Computed values

Calculations on Fr2TcF6 (space group Fm-3m) with DFT (r2SCAN) yield a density-of-states mass of conduction electrons of 18 mₑ, a 300 K effective density of conduction-band states N_C of 2e+21 cm^-3, an energy separation to the next conduction band of the same spin of 0.00 eV, an energy separation to the opposite-spin conduction band minimum of 1.36 eV, an effective hole mass for density of states calculations of 34 mₑ and an effective density of states at the valence band edge at 300 K of 5e+21 cm^-3.
With DFT (r2SCAN), we obtain for HoTm5N6 (space group C2/m) a density-of-states mass of conduction electrons of 0.59 mₑ, a 300 K effective density of conduction-band states N_C of 1.1e+19 cm^-3, an energy of the next conduction band above the lowest one of 1.62 eV, a m_h of 0.47 mₑ, an effective hole mass for density of states calculations of 1.1 mₑ and an effective density of states at the valence band edge at 300 K of 3.1e+19 cm^-3.
Calculations on AgNpO2(SeO3) (space group P-1) with DFT (r2SCAN) yield a density-of-states mass of conduction electrons of 12 mₑ, a 300 K effective density of conduction-band states N_C of 1e+21 cm^-3, an energy separation to the next conduction band of the same spin of 0.00 eV, an energy separation to the opposite-spin conduction band minimum of 0.29 eV, an effective hole mass for density of states calculations of 13 mₑ and an effective density of states at the valence band edge at 300 K of 1.2e+21 cm^-3.
With DFT (r2SCAN), we obtain for silver sodium nitrite (space group Fdd2) a density-of-states mass of conduction electrons of 9.6 mₑ, a 300 K effective density of conduction-band states N_C of 7.5e+20 cm^-3, an energy of the next conduction band above the lowest one of 0.00 eV, a m_h of 5.6 mₑ, an effective hole mass for density of states calculations of 8.3 mₑ and an effective density of states at the valence band edge at 300 K of 6e+20 cm^-3.